First-principles data

crystal; symmetry; system; functional; remark; result
elementary step SiH₃CH₃* → CH₃* + SiH₃* over the Si termination of TaSi₂(101̄2) covered by an additional 11.8 Si atoms per nm²; -; in-plane cell area 1.53 nm²; harmonic transition-state theory on optB88-vdW//rev-vdW-DF2; the same calculation in rev-vdW-DF2 missed its lab check on clean surfaces' barriers; "log10 of the forward rate constant in s⁻¹ (200 °C) -6.3; log10 of the forward rate constant in s⁻¹ (300 °C) -3.2; log10 of the forward rate constant in s⁻¹ (400 °C) -1.0; log10 of the backward rate constant in s⁻¹ (300 °C, per site at unit coverages) -12.4; log10 of the reaction probability per collision from the gas (300 °C) -14.3"
germanium Ge-Ge bond oxidation (aqueous, oxidizer H₂O₂, cluster model Ge(OH)₂F-GeH₃); -; 3 additional explicit water molecules, 1 M etchant, stepwise oxidation; r2SCAN-D4/SMD//B3LYP-D4; "this method missed its lab check; the change with temperature is unreliable; ωB97M-V's barriers for Ge and SiGe are far above those from measured etch rates"; log10 of the Eyring rate per bond in s⁻¹ (80 °C, 1 mol/L of etchant) 2.3
Ru(0001) surface with a monolayer of hydrogen adsorbed at fcc hollow sites; -; B atom (bonded to 4 H, and to 3 Ru of the surface) of intact adsorbed BH3, adsorbed at a surface density of 0.99 × 10¹⁴ per cm²; RPBE ΔSCF on r2SCAN+rVV10 geometries; "not checked against measurements; a bond of the surface opens"; core-level B 1s binding-energy shift (relative to B bonded to 3 H in gaseous BH3, after adding the adsorbate-free surface's work function) -3.90 eV
quartz-type germania; -; P_Ge-N_O associate, charge 0, atom: N with 1 P at 1.54 Å and 1 Ge at 1.76 Å, part of the defect; PBEsol ΔSCF on r2SCAN geometries; such values missed their lab check; core-level N 1s binding-energy shift (relative to N on O's site at charge -1) 1.28 eV
amorphous SiO2 with 4.1 OH per nm²; -; "reaction O-H* + O-B(OiPr)2* → (O)2B(OiPr)* + iPrOH (later ligand exchange; following O-H* + B(OiPr)3 → O-B(OiPr)2* + iPrOH; the grafted B is bonded to one O of the surface), 1.45 nm² cell"; RPBE//r2SCAN+rVV10; "r2SCAN+rVV10 missed its lab check on barriers; one patch of a glass that a learned potential made"; "activation barrier 1.01 eV; reverse barrier (from the adsorbed products) 0.34 eV; overall barrier (largest rise from any state to a later one, desorption included) 1.01 eV"
bulk InSb (F-43m) in which 6.25% of the antimony sites are occupied by oxygen (impurity density 9.0×10²⁰ cm⁻³); -; neutral dopants in a periodic supercell, lattice constants fixed at the undoped r2SCAN+rVV10 values, without SOC; LAK on r2SCAN geometries; "not checked against measurements; its carriers are neither clearly free nor bound"; "shift of the valence band edge on doping (aligned at the host's cores) -0.139 eV; spectral weight kept by the valence band edge 78 %; share of the valence band edge on O 1.6 %"
diffusion of the pair of substitutional P and a vacancy on Si sites in bulk MnP-type NiSi; -; -; RPBE; not checked against measurements; migration barrier 1.38 eV
reaction Mo((CH3)3CN)2(N(CH3)2)2* → Mo(CH3C(CH2)(CH3)N)((CH3)3CN)(N(CH3)2)2* + H* on Mo(321) precovered with 7.8 H per nm²; -; in-plane cell area 1.67 nm²; r2SCAN+rVV10//rev-vdW-DF2; the same calculation in rev-vdW-DF2 missed its lab check on clean surfaces' barriers; "activation barrier from the adsorbed reactant 0.64 eV; energy of the transition state relative to the gas-phase reactant -4.09 eV; energy of the transition state less that on the clean surface, both relative to the gas 0.63 eV"
hafnon (hafnium orthosilicate); -; F_O-B_Si associate, charge +1, spin 1/2, about Cs symmetry, nucleus: Hf with 8 O at 2.10 to 2.31 Å, 4.01 Å from the atom with the most spin; HSE06 hybrid DFT; -; "net spin on the atom (in its Voronoi cell) 0.001 electrons; net d spin on the atom (in its PAW sphere) 0.001 electrons"
TS2 (aqueous Si–O cleavage by OH⁻, Si(OSiH₃)(OH)₂-OSiH₃ cluster model of SiO₂); -; "6 further explicit waters, etchant at 1 mol/L, associative path; at this point: Si-O breaks"; B3LYP-D4/C-PCM; -; "Si-O distance (bond to the leaving group) 2.302 Å; magnitude of the imaginary frequency 208 cm-1"
InAs (F-43m) with Pb on 6.25% of the In sites (1.1×10²¹ cm⁻³); -; periodic array of neutral dopants, at the undoped r2SCAN+rVV10 lattice, no spin-orbit coupling; HSE06 on r2SCAN geometries; "not checked against measurements; its carriers are neither clearly free nor bound"; "shift of the valence band edge on doping (aligned at the host's cores) -0.020 eV; spectral weight kept by the valence band edge 99 %; share of the valence band edge on Pb 1.4 %; shift of the conduction band edge on doping (aligned at the host's cores) -0.270 eV; spectral weight kept by the conduction band edge 87 %; share of the conduction band edge on Pb 7.3 %"
ordered Hf₀.₅Zr₀.₅O₂; #7; Y_Zr-La_Zr associate, polar o-phase, (001) planes stacked Hf/Zr/Hf/Zr, q = 0; r2SCAN meta-GGA; such values missed their lab check; "initial-state O 1s binding-energy shift from the perfect crystal (one atom 4.2 Å from the defect's centre, the lower in value of 2 sorts there) -0.22 eV; initial-state O 1s binding-energy shift from the perfect crystal (one atom 4.2 Å from the defect's centre, the higher in value of 2 sorts there) -0.13 eV; initial-state O 1s binding-energy shift from the perfect crystal (one atom 5.7 Å from the defect's centre) 0.25 eV"
bare (1̄11) surface of monoclinic ZrO₂; -; reaction Ti(OiPr)4 → Ti(OiPr)3* + OiPr* (dissociative adsorption), in-plane supercell area of 1.33 nm²; RPBE//r2SCAN+rVV10; "r2SCAN+rVV10 missed its lab check on barriers; a higher saddle may lie on the way; the saddle covers only a later part of the step; the saddle covers only part of the step"; reverse barrier 0.50 eV
wurtzite gallium(III) nitride; -; Liᵢ-Mn_Ga associate, charge +1, spin 2, about C1 symmetry, nucleus: Ga with 4 N at 1.94 to 1.96 Å, 3.14 Å from the atom with the most spin; HSE06 hybrid DFT; -; "quadrupole coupling eQVzz/h of ⁶⁹Ga 7.05 MHz; field-gradient asymmetry η 0.22; net spin on the atom (in its Voronoi cell) 0.008 electrons; net s spin on the atom (in its PAW sphere) 0.003 electrons; net p spin on the atom (in its PAW sphere) 0.004 electrons; net d spin on the atom (in its PAW sphere) 0.001 electrons"
disilicon dinitride oxide (Si₂N₂O); -; recoiling O atom, sinoite-type, c < b < a setting, 2-coordinated by Si, 200-atom cell, T = 0 K, PKA direction ~3° from [010], 74° from the closest bond direction, passing 1.6 Å from the Si atom 0.4 Å ahead, one run, E_PKA = 18.8 eV; r2SCAN meta-GGA; not checked against measurements; potential energy over the perfect crystal's (at the trajectory's highest frame) 14.60 eV
monoclinic IGZO (InGaZnO₄); #10; N_O-N_O associate, Ga and Zn ordered in rows, charge +1, spin 1/2, on the O site with 2 Ga and 2 Zn at a mean 1.99 Å and the O site with 2 Ga and 2 Zn at a mean 1.99 Å, about C2h symmetry, nucleus: Zn with 4 O at 1.97 to 2.25 Å and 1 N at 2.29 Å, 2.29 Å from the atom with the most spin, mean of 4 alike; HSE06 hybrid DFT; the isotropic part lacks core polarization; "principal ⁶⁷Zn hyperfine value (smallest in size) 15.8 MHz; principal ⁶⁷Zn hyperfine value (middle in size) 16.3 MHz; principal ⁶⁷Zn hyperfine value (largest in size) 23.2 MHz"
hydroxylated rutile SnO₂(110) with 4.7 terminal and 4.7 bridging OH per nm²; -; "O atom (in CH4InO; bonded to H and In; accepting 2 H bonds from O) of the adsorbed product of the step O-InMe2* + H2O → O-InMe(OH)* + CH4 (earlier: InMe3 binds at O-H and loses Me as CH4), adsorbed at a surface density of 0.78 × 10¹⁴ per cm²"; PBEsol ΔSCF on r2SCAN+rVV10 geometries; "its lab check passed, but had no case like this; the product may have lower forms"; "core-level O 1s binding energy (from the vacuum level of the adsorbate-free surface, calibrated to one measured line) 537.33 eV; core-level O 1s binding-energy shift (relative to the substrate's own line) 1.39 eV"
α-Al2O3; R-3c; La on Al's site next to Y on Al's site, charge -1, spin 1/2, about C1 symmetry, nucleus: O with 2 Al at 1.78 to 1.93 Å, 1 Y at 2.08 Å and 1 La at 2.34 Å, 2.08 Å from the atom with the most spin; HSE06 hybrid DFT; -; "principal ¹⁷O hyperfine value (smallest in size) 2.83 MHz; principal ¹⁷O hyperfine value (middle in size) 3.76 MHz; principal ¹⁷O hyperfine value (largest in size) -6.86 MHz; core-polarization part of the isotropic ¹⁷O hyperfine coupling 1.16 MHz"
one B atom on free-standing monolayer 1H-WS2 with two S vacancies, one in each face and as close as they can be; -; at the transition state for passing through; HSE06-D3(BJ) on r2SCAN+rVV10 geometries; bonds of the sheet break open; "net spin moment 1 μB; calculated gap between the filled and empty levels at Γ (in a periodic sheet of 79 atoms) 0.73 eV"
bare Ir(111) surface; -; "surface Ir atom (bonded to 9 Ir, and to Ti of the adsorbate; level with the adsorbate-free surface's top heavy atom) beside intact adsorbed Ti(OMe)4, adsorbed at a surface density of 0.98 × 10¹⁴ per cm²"; r2SCAN ΔSCF on r2SCAN+rVV10 geometries; its lab check passed, but had no case like this; "core-level Ir 4f7/2 binding energy (from the Fermi level, calibrated to one measured line) 60.41 eV; core-level Ir 4f7/2 binding-energy shift (relative to the substrate's own line) -0.39 eV; initial-state part of the Ir 4f7/2 shift (relative to the substrate's own line) -0.57 eV; final-state (screening) part of the Ir 4f7/2 shift (relative to the substrate's own line) 0.18 eV"
interstitial Ni in amorphous TiO₂; -; charge: +2, configurational average over supercells; r2SCAN meta-GGA; "not checked against measurements; a learned potential made the glass; a lower path may be missing; an electronic state is unsure"; barrier to migrate 10 Å from its lowest site 2.22 eV
hydroxyl-covered wurtzite-type ZnO(0001) bearing 5.6 bridge-bonded OH groups per square nanometer; -; "surface O atom (bonded to H and Zn, and to O of the adsorbate; donating an H bond to O; 0.5 Å above the adsorbate-free surface's top heavy atom) beside adsorbed atomic O, adsorbed at a surface density of 0.92 × 10¹⁴ per cm²"; r2SCAN ΔSCF on r2SCAN+rVV10 geometries; "the slab has an unscreened polarization field; the slab's own field lowers the top's lines by roughly 0.2 eV against the substrate's; a bond of the surface opens; less sure, as electrons probably drifted into a level that the hole pulls down"; "core-level O 1s binding energy (from the vacuum level of the adsorbate-free surface, calibrated to one measured line) 535.71 eV; core-level O 1s binding-energy shift (relative to the substrate's own line) 2.44 eV"
the reaction HCO* → CO* + H* on Hf/N-terminated HfN(100); -; -; optB88-vdW//rev-vdW-DF2; "the same calculation in rev-vdW-DF2 missed its lab check; no saddle was found on the path"; energy of the proposed path's top above the adsorbed reactant 0.82 eV
F interstitial in amorphous Ga-Zn-O (Ga:Zn = 2:1); -; site-averaged value; HSE06 (relaxed in HSE06); "a learned potential made the glass; not checked against measurements; a lower hop is often missed; one hop doesn't show how mobile it is"; lowest single-hop barrier (charge -1, F moves to another place) 0.72 eV
TS3 of the aqueous Si(NH₂)F₂-N(SiH₃)₂ + H₂PO₄⁻ reaction (Si–N cleavage, cluster model of SiN_x); -; "3 further explicit waters, etchant at 1 mol/L, associative path; at this point: Si-O forms"; B3LYP-D4/C-PCM; -; "Si-N distance (bond to the leaving group) 1.732 Å; magnitude of the imaginary frequency 69 cm-1; Si-O distance (forming bond) 3.010 Å; angle between the forming bond and the bond to the leaving group 174 degrees"
B_C defect near the polar-face SiO₂/4H-SiC interface; -; 6.4 Å deep in 4H-SiC, interface 1, Si-face (0001) 4H-SiC/SiO₂; r2SCAN meta-GGA; "one site in one model; one charge is only metastable; the same calculation in HSE06 missed its lab check"; transition level above valence band of 4H-SiC (+1/0) -0.13 eV
otherwise H-terminated Si(110); -; band of the bend of SiH bonded to three Si (6 modes per cell) at the reacting site after the step AsH3(g) → AsH2* + H* (at two bonded surface atoms (bare Si and bare Si)), in-plane cell area of 1.3 nm²; r2SCAN+rVV10; "not checked against measurements; the product may have lower forms"; infrared intensity (per cell, field normal to the surface) 4.2 km/mol
the aqueous cleavage of the Si-O bond of Si(SiH3)3-OH (a cluster model of silicon) by water; -; 3 further explicit waters, in pure water, a second alternative to the lowest path found, associative path; ωB97M-V/C-PCM//B3LYP-D4; this method missed its lab check; Gibbs energy barrier at 25 °C (largest rise from the reactants or any minimum reached first) 110.9 kJ/mol
reaction AlH(CH3)2* → AlH(CH3)* + CH3* on Al-terminated θ-CuAl2(001) precovered with 3.8 (Cp) per nm²; -; in-plane cell area 1.83 nm²; rev-vdW-DF2; "the barrier may be far too high, as the path may not begin at the reactant's lowest pose; the saddle has no imaginary mode on a rigid slab; the surface itself rearranges; the layer rearranges into a higher form than its reference, and a lower one may exist; the search may have missed a lower arrangement of the layer"; "Al-C distance in the transition state (breaking bond) 2.62 Å; net Bader charge on the adsorbate in the transition state -0.08 e; zero-point correction to the forward barrier 0.03 eV"
zinc-blende silicon carbide; -; Cu_Si defect, 3C polytype, charge 0, spin 3/2, about Td symmetry, nucleus: C with 3 Si at 1.86 Å and 1 Cu at 2.01 Å, 2.01 Å from the atom with the most spin, mean of 4 alike; r2SCAN on HSE06 geometries; in a test radical the isotropic part was over 25% off the all-electron value; "isotropic ¹³C hyperfine coupling a 25.0 MHz; axial ¹³C hyperfine coupling b (A∥ = a + 2b) 11.0 MHz"
2H-phase WSe₂ (P63/mmc) with 4.17% Mn-for-W substitution (dopant concentration 6.7×10²⁰ cm⁻³); -; layered bulk, q = 0 dopants in a periodic supercell, cell fixed at the host r2SCAN+rVV10 lattice, dopant site mm2, spin-orbit coupling not included; r2SCAN on r2SCAN+rVV10 geometries; "not checked against measurements; another form is close in energy, and other methods may prefer it; the valence band edge is ill-defined"; "calculated mean energy of the lowest majority-spin impurity band in the gap (above the valence band edge) 0.27 eV; calculated bottom of the lowest majority-spin impurity band in the gap (above the valence band edge) 0.19 eV; calculated top of the lowest majority-spin impurity band in the gap (above the valence band edge) 0.30 eV; filling of the lowest majority-spin impurity band in the gap 100 %; share on Mn of the lowest majority-spin impurity band in the gap 12 %; share on Mn's neighbors of the lowest majority-spin impurity band in the gap 14 %"
indium dangling bond with two P neighbours and one O neighbour plus an added H atom, near an Al₂O₃/InP(001) (In-terminated) interface; -; interface 2: InP(001)/Al₂O₃, lower InP face, cation termination, 0.3 Å into InP; r2SCAN meta-GGA; "one site in one model; the defect moves or rebonds away from this site; a lower structure may be missing; not checked against measurements"; "binding energy (positive if bound) relative to a free H atom (Fermi level at mid-gap of InP) 1.94 eV; binding energy (positive if bound) relative to a free H atom (Fermi level at the CBM of InP) 2.44 eV"